Computed values

| Compound | System | Theory | Remark | Result |
|---|---|---|---|---|
| bare (0001) β-Si3N4 | surface N atom (bonded to 2 Si, and to Si of the adsorbate; 0.2 Å below the adsorbate-free surface's top heavy atom) beside reacted SiH3(NiPr2) (split into C6H14NSi (on N and Si), H (on Si) and 2 × H (on N)), coverage 0.67 per nm² | r²SCAN on r²SCAN+rVV10 geometries | the surface is metastable, as it has a lower form; other products may be lower | initial-state Bader charge of N (no core hole) -2.31 e; Bader atomic charge q(N) in the core-hole final state, hole charge counted -1.73 e |
| amorphous ZrF4 | reaction Zr* + 4 F* + 4 C2H6(g) → Zr vacancy + Zr(C2H5)4(g) + 4 HF(g) at a top Zr atom (originally bonded to 6 F), 1.39 nm² cell | HSE06-D3(BJ)//r²SCAN+rVV10 | r2SCAN+rVV10 missed its lab check on which materials etch; one site of one small amorphous model | ΔE_rxn per atom removed (overall reaction) 12.58 eV |
| α-hydrogen elimination Ru(C2H5)Cp(CO)2* → Ru(CH3CH)Cp(CO)2* + H* over Ru(0001) precovered with 5.0 C2H5 per nm² | 1.59 nm² cell | RPBE//rev-vdW-DF2 | the layer rearranges into a higher form than its reference, and a lower one may exist; the search may have missed a lower arrangement of the layer; it binds differently on the clean surface | change in transition-state energy from the clean surface, with both energies relative to the gas 3.26 eV |
| Si(111) with a single hydrogen atom chemisorbed on each first-layer silicon atom | etch step (*Si)GeCl3 + HF(g) + H2O(g) → *SiH + GeCl3F(g) + H2O(g) (HF breaking the last Ge-Si back bond, with H2O as the proton's relay), 1.15 nm² cell | transition-state theory on HSE06-D3(BJ)//r²SCAN+rVV10 with a CCSD(T) cluster correction | r2SCAN+rVV10 missed its lab check on barriers | log₁₀ of the surface reaction rate constant k (s⁻¹) from the adsorbed state at 25 °C -40.9; log₁₀ of the surface reaction rate constant k (s⁻¹) from the adsorbed state at 250 °C -18.9; log₁₀ of the surface reaction rate constant k (s⁻¹) from the adsorbed state at 600 °C -7.1 |